Computed values

When a pair made of germanium on the aluminum site and interstitial hydrogen in AlN (aluminium nitride) (energetically preferred configuration in each charge state) is calculated with hybrid DFT (HSE06) (remark: the pair may not be bound; not checked against measurements), the ε(+2/0) − E_VBM at ΔV/V = -1.5% (hydrostatic) is 2.662 eV, the ε(+2/0) − E_VBM at ΔV/V = +1.5% (hydrostatic) is 2.716 eV, the Fermi level above E_V at which the stable charge state changes between +2 and 0, with -2% biaxial strain in the (001) plane is 2.764 eV, the Fermi level above E_V at which the stable charge state changes between +2 and 0, with +2% biaxial strain in the (001) plane is 2.592 eV, the CTL (+2/0) from the valence band edge at -1% strain, [100] uniaxial loading, most favourable orientation is 2.709 eV and the CTL (+2/0) from the valence band edge at +1% strain, [100] uniaxial loading, most favourable orientation is 2.670 eV. When the reaction Ta(CH3NCH2)* → Ta* + CH3NCH2* on Al-terminated Al3Ta(110) is calculated with rev-vdW-DF2, the Ta-C bond length in the transition state (breaking bond) is 3.45 Å, the imaginary frequency of the transition state (magnitude, rigid slab) is 61 cm⁻¹, the Bader charge on the adsorbate in the transition state (net) is -0.80 e and the E_ZPE(TS) − E_ZPE(IS) is -0.01 eV. When P42/nmc tetragonal Hf0.5Zr0.5O2, Gd on 12.5% of cation sites, compensating O vacancies on 3.12% of O sites (0% biaxial strain relative to the polar phase's (111) plane, lowest-energy orientation for this phase, one Hf14Zr14Gd4O62 SQS cell) is calculated with r2SCAN+rVV10 (remark: the tetragonal cell is distorted, and is tetragonal only on average; nearer to cubic than to tetragonal), the effective coordination number (ECN) of Gd is 7.5, the average bond length l_av of Gd is 2.355 Å, the effective coordination number (ECN) of Hf is 6.6, the average bond length l_av of Hf is 2.134 Å, the effective coordination number (ECN) of Zr is 6.9 and the average bond length l_av of Zr is 2.168 Å. We ran binary-encounter-Bethe (BEB) theory on Hartree-Fock orbitals with an ωB97M-V threshold on gaseous CoF2(NH2) (name: amidodifluorocobalt) (remark: not checked against measurements; Hartree-Fock's electronic state may differ from DFT's) and found that its Maxwellian electron-impact ionization rate coefficient at T_e = 2 eV is 5.6e-17 m³/s, its Maxwellian electron-impact ionization rate coefficient at T_e = 3 eV is 5.6e-16 m³/s, its Maxwellian electron-impact ionization rate coefficient at T_e = 5 eV is 4.7e-15 m³/s and its Maxwellian electron-impact ionization rate coefficient at T_e = 10 eV is 3.2e-14 m³/s. We ran PBEsol (partly with r2SCAN force constants) + T-matrix and Boltzmann transport on bromine on the carbon site in 4H-carborundum [P6_3mc, no. 186] (4H phase, 1×10²⁰ cm⁻³ defects on C h sites, charge state +3, without free-carrier scattering, orientationally averaged) (remark: the same calculation in r2SCAN missed its lab check on dopants that give free carriers; from a small supercell, whose images affect the defect strongly) and found that its LTC at room temperature with the defect modelled solely by its mass difference ΔM is 182 W/mK. When wurtzite AlN co-doped with Be on 8.33% of cation sites and O on 8.33% of anion sites (fully relaxed, single Al44Be4N44O4 SQS, single domain) is calculated with DFT (PBEsol) (remark: the same calculation in r2SCAN+rVV10 missed its lab check), the piezoelectric coefficient d33 is 6.2 pm/V, the piezoelectric coefficient d31 is -2.1 pm/V, the piezoelectric coefficient d15 is -2.3 pm/V and the piezoelectric strain coefficient d33,f of a laterally clamped film, along c is 5.02 pm/V. When subsurface interstitial P under the Al-terminated γ-TiAl(110) surface (indices of the four-atom cell, 1.5 P atoms/nm², most stable site 2.15 to 5 Å deep) is calculated with rev-vdW-DF2 (remark: metastable, as a structure with a displaced host atom lies over 1 eV lower), the largest host-lattice atomic displacement u_max is 0.42 Å and the elastic energy of the host crystal is 2.06 eV. When the net deposition reaction TiF4 (g) + 8 SiHCl3 (g) -> TiSi2 (s) + 4 SiCl4 (g) + 2 SiF2 (g) + 8 HCl (g) is calculated with ωB97M-V with measured sublimation enthalpies and rev-vdW-DF2's formation energy of the solid (remark: this method missed its lab check), the enthalpy change of the reaction at 298 K is 7.19 eV. We ran rev-vdW-DF2 on CHCHCHC adsorbed on N/Ti-terminated TiN(100) and found that its shortest C–N bond length between adsorbate and surface is 1.40 Å, its shortest C–Ti bond length between adsorbate and surface is 2.08 Å, its max. C-C bond length (adsorbate) is 1.44 Å and its length of the longest C-H bond within the adsorbed species is 1.10 Å. When CdTe [F-43m] (in shear on (111) along [1-10], other stresses relaxed) is calculated with DFT (r2SCAN), the energy increase ΔE relative to the unsheared crystal at 40.2% shear strain is 138.2 meV atom⁻¹ and the energy increase ΔE relative to the unsheared crystal at 42% shear strain is 146.3 meV atom⁻¹. We ran HSE06 on r2SCAN geometries on an In atom (bonded to 5 O; 3.37 Å from the defect) at an O vacancy holding two H (charge +2; as one H on metal and a hydroxyl; the missing O was bonded to 2 In and 2 Zn; nearest metals In at 2.0 Å, In at 2.2 Å, Zn at 2.2 Å, Zn at 2.3 Å and Ga at 3.4 Å) in low-density a-InGaZnO4 model with ρ = 5.24 g·cm⁻³ (remark: such values missed their lab check, which had only other elements; a learned potential made the glass) and found that its ¹¹⁵In quadrupolar coupling constant C_Q is -243 MHz. When H-passivated Si(111) (one H per top Si atom) in which 2.6 H/nm² have been swapped for F (1.15 nm^2 surface supercell) is calculated with HSE06//r2SCAN+rVV10 (remark: r2SCAN+rVV10 missed its lab check on level shifts), the HOMO level of the slab's upper half relative to vacuum is -5.78 eV and the E_LUMO − E_vac for the upper half of the slab is -4.10 eV. We ran hybrid DFT (HSE06) on a stack of amorphous Al2O3 between TiN(001) electrodes with 5.2 more O per nm² (interface 1) (remark: one small model of the interface; this method failed its lab check on electron barriers) and found that its metal/oxide valence band offset, E_F − E_V(oxide) is 2.01 eV. We ran HSE06-D3(BJ)//r2SCAN+rVV10 on HfCl4 adsorbed on a full inhibitor layer of aniline (bound by aniline + OH* → C6H6N* + H2O; 3.9 per nm²) on amorphous Ta2O5 with 4.7 OH per nm² (1.27 nm² cell) (remark: not checked against measurements; one patch of a glass that a learned potential made; the slab has a lower form) and found that its E_ads of the molecule (negative = bound) is -0.73 eV. When an adlayer of atomic Cl on Si-terminated Mo3Si(110) (1.35 nm² cell) is calculated with rev-vdW-DF2 (remark: not checked against measurements; the surface itself rearranges), the E_f per adsorbate at 10.3 nm⁻² (average, referenced to Cl2(g)) is -1.67 eV and the E_f per adsorbate at 11.8 nm⁻² (average, referenced to Cl2(g)) is -1.51 eV. We ran rev-vdW-DF2 on the CrO2F2 crystal (sheet structure in P21/c, primitive cell of 4 formula units) (remark: the volume may be wrong, to judge by measurements; the crystal's bond lengths may be wrong, to judge by measurements) and found that its mass density is 2.756 g/cm³, its unique-axis lattice constant is 5.178 Å and its lowest zone-center optical phonon frequency is 17 cm⁻¹. When the homogeneous gas-phase silylation step SiH2Cl2 + SiHCl3 → SiH2ClSiCl3 + HCl is calculated with PBE0-D3(BJ)//ωB97X-D3(BJ) (remark: not checked against measurements), the 298 K activation enthalpy for the singlet channel measured from the separated-reactant asymptote is 230.0 kJ/mol. We ran harmonic transition-state theory on rev-vdW-DF2 on the reaction MoO2Br2* → MoO2Br* + Br* on Si-terminated hexagonal MoSi2(10-11) (remark: this method missed its lab check on barriers) and found that its log₁₀ of the forward rate constant k_f (s⁻¹) at 200 °C is 11.9, its log₁₀ of the forward rate constant k_f (s⁻¹) at 300 °C is 12.0, its log₁₀ of the forward rate constant k_f (s⁻¹) at 400 °C is 12.0 and its log10 of the reaction probability per incident gas molecule at 300 °C is 0.0. When trigonal CaAl2Ge2 [P-3m1, no. 164] (cell and coordinates from the r²SCAN meta-GGA) is calculated with PBEsol + Boltzmann transport with a constant mean free path (remark: the same calculation in r2SCAN missed its lab check; the mean Hall coefficient's sign depends on the scattering that is assumed; so anisotropic that a polycrystal's value can lie far from the mean), the normal Hall coefficient at 295 K (low field along a, negative for n-type conduction) is 8.61 ×10⁻¹⁰ m³/C, the low-field ordinary R_H (295 K, H ∥ c) is -18.8 ×10⁻¹⁰ m³/C and the ordinary R_H at 295 K (low-field limit, directional average, negative if electron-like) is -0.512 ×10⁻¹⁰ m³/C. When the band of the O-H stretch of hydrogen-bonded OH bonded to two Hf and Mo (one mode per cell) at the reacting site after the step Mo(CO)6 → Mo(CO)5* + CO on hydroxyl-terminated monoclinic HfO2(-111) with 2.3 terminal and 2.3 bridged OH per nm² (supercell cross-section 1.3 nm²) is calculated with r2SCAN+rVV10 (remark: such values missed their lab check in r2SCAN+rVV10; the product may have lower forms), the harmonic vibrational frequency is 2683 cm⁻¹ and the harmonic freq. (deuterated, H → D) is 1963 cm⁻¹. When O absorbed interstitially just under the Si-terminated TaSi2(10-12) surface (1.0 O atoms/nm², lowest-energy site 2.15–4.3 Å below the surface) is calculated with BEEF-vdW on rescaled rev-vdW-DF2 geometries (remark: the same calculation in rev-vdW-DF2 missed its lab check on pure metals), the absorption energy (μ_O = E(H2O) − E(H2), gas-phase references, exothermic negative) is 1.85 eV and the ΔE relative to on-surface O is 3.25 eV. We ran r2SCAN+rVV10 on a periodic (110) heterostructure of alternating SrTiO3 and BaTiO3 perovskite layers (1 and 1 cation planes in turn, stress-free, space group Pm, pseudocubic axes a ≤ b) (remark: this method missed its lab check; the cell is polar, so this may be a frozen ferroelectric's response; omits the quantum motion that keeps real SrTiO3 non-polar) and found that its frequency of the soft mode polarized along a is 102 cm⁻¹, its ω_soft (E ∥ b) is 102 cm⁻¹, its ω_soft (E ∥ c) is 85 cm⁻¹, its fraction of the a-axis ionic permittivity due to the soft mode is 0.14, its soft-mode fraction of the ionic dielectric tensor component ε_ion,bb is 0.14 and its relative contribution of the soft mode to the lattice dielectric constant along c is 0.82. We ran r2SCAN+rVV10 on rock salt Zn0.67Mg0.33O with Ga on 12.5% of the cation sites and compensating vacancies on 6.25% of the cation sites (stress-free, one quasi-random Zn23Mg16Ga6O48 cell) and found that its effective coordination number (ECN) of O is 5.4 and its average bond length l_av of O is 2.083 Å. When an O atom (bonded to 1 In and 3 Zn; 3.34 Å from the defect) at an O vacancy holding one H (charge -1; as H on metal; the missing O was bonded to 1 Ga and 2 Zn; nearest metals Zn at 1.6 Å, Zn at 1.7 Å, Zn at 2.1 Å, Zn at 2.2 Å and Zn at 3.3 Å) in amorphous In-Ga-Zn oxide (In:Ga:Zn = 1:1:4) is calculated with LAK on r2SCAN geometries (remark: such values missed their lab check; a learned potential made the glass; it may ionize in a larger cell; metals trap two of the electrons, and in HSE06 such forms are almost never as stable as charge +1; includes a lasting rearrangement of the glass), the C_Q(¹⁷O) is 2.35 MHz. We ran DFT (PBEsol) on wurtzite ZnO with Be on 25% of the cation sites ((0001) film at 0% biaxial strain, one quasi-random Zn36Be12O48 cell, single domain) (remark: the same calculation in r2SCAN+rVV10 missed its lab check) and found that its piezoelectric charge constant d33,f of a clamped film, perpendicular to the film plane is 4.33 pm/V. We ran PBE0-D3(BJ)//ωB97X-D3(BJ) on gaseous GaFBr2 (name: dibromofluorogallium) and found that its vertical ionization potential is 10.95 eV. We ran ωB97M-V/SMD//B3LYP-D4 on hydrolytic cleavage of the silicon–oxygen bond of the SiO2 model compound Si(OH)3-OSi(OH)3 by H2O in an aqueous medium (associative pathway in pure water, 4 extra explicit H2O) (remark: this method missed its lab check; the change with temperature is unreliable) and found that its effective activation Gibbs energy at 80 °C (maximum rise above the lowest preceding minimum, reactants included) is 91.2 kJ/mol, its log10 of the reaction rate per bond in 1/s from the Eyring equation for pure water at 80 °C is -0.6, its effective activation Gibbs energy at 160 °C (maximum rise above the lowest preceding minimum, reactants included) is 110.4 kJ/mol and its log10 of the reaction rate per bond in 1/s from the Eyring equation for pure water at 160 °C is -0.4. We ran ωB97M-V/SMD//B3LYP-D4 with 12 explicit outer waters on the aqueous equilibrium [In(H2O)6]³⁺ + C7H5O2⁻ ⇌ [In(C7H5O2)(H2O)5]²⁺ + H2O (ligand, in any protonation state: benzoate) (remark: this method missed its lab check; the method's mean absolute error on like measurements is 1.8 log units) and found that its log K for binding at 25 °C is 5.3 and its standard molar Gibbs energy of reaction at 25 °C is -30.3 kJ/mol. We ran transition-state theory on rev-vdW-DF2//r2SCAN+rVV10 on the reaction Hf(OtBu)4 → C16H35HfO4* + H* (by C-H scission; Hf(OtBu)4 = tetrakis(tert-butoxo)hafnium) at a full inhibitor layer of butylphosphonic acid (bound by BuPO3H2 → PC4H10O3* + ½ H2; 5.4 per nm²), less one molecule per cell, on bare Cu(111) (1.48 nm² cell, gas at 10 Pa) (remark: not checked against measurements; a surface atom is drawn up, over an unknown barrier; from a constrained structure, not a true saddle; the inhibitors move aside, over an unknown barrier; the reference layer relaxed to a lower form; with estimated vibrations) and found that its log10 k_fwd (k_fwd in s⁻¹, adsorbed reactant) at 250 °C is -20.5. We ran ωB97M-V/SMD//B3LYP-D4 on the aqueous cleavage of the Si-C bond of Si(OH)3-CH2Cl (a cluster model of a low-k film, as made or after a plasma) by HF2⁻ (plus 3 explicit H2O, etchant conc. 1 M, proceeding associatively) (remark: this method missed its lab check) and found that its reactant complex (RC) electronic energy relative to infinitely separated reactants is -58.4 kJ/mol, its TS1 electronic energy relative to infinitely separated reactants (Si-F bond forming, H transferring) is -17.3 kJ/mol, its E_el(adduct intermediate) − E_el(separated reactants) is -37.2 kJ/mol, its E_el(TS2, Si–C breaking and 3 H transfers) − E_el(separated reactants) is 64.4 kJ/mol and its electronic energy ΔE of the product complex referenced to the free reactants is -159.2 kJ/mol. When a Hf atom (bonded to 7 O at 2.04 to 2.40 Å; 3.0 Å into the orthorhombic Hf0.5Zr0.5O2 from the electrode's outer plane that the polarization points away from) in a stack of orthorhombic Hf0.5Zr0.5O2 between W(001) electrodes with 6.0 more O per nm² is calculated with PBEsol ΔSCF on r2SCAN geometries (remark: atoms' shifts narrowly missed their lab check; one small model of the interface; the stack has a lower, rebuilt form; the shift's zero is unsure by a few tenths of an eV; the frozen core made Hf's shifts 21% too large in test molecules), the Hf 4f XPS chemical shift referenced to the mean line of atoms 3 to 5.5 Å from the metal in orthorhombic Hf0.5Zr0.5O2 is -0.16 eV, the initial-state part of the Hf 4f shift (relative to the mean line 3 to 5.5 Å from the metal in the orthorhombic Hf0.5Zr0.5O2) is -0.16 eV and the final-state (screening) part of the Hf 4f shift (relative to the mean line 3 to 5.5 Å from the metal in the orthorhombic Hf0.5Zr0.5O2) is 0.00 eV. When a random distribution of interstitial hydrogen in tetragonal WSi2 (tungsten silicide) [I4/mmm, no. 139] (N_defects/N_sites = 3.2/100, static ions, directional average) is calculated with r2SCAN + Kubo-Greenwood on PBEsol geometries (remark: not checked against measurements; the extrapolation to zero broadening is over 20% unsure; the cells have too few levels near the Fermi level for a sure extrapolation; may be somewhat high, as the method gives the perfect crystal a resistivity too; the host has few or slow carriers, so it may be off severalfold), the residual electrical resistivity is 4.1 μΩ-cm and the ρ_res/c (c = defect concentration) is 1.3 μΩ cm per % of sites.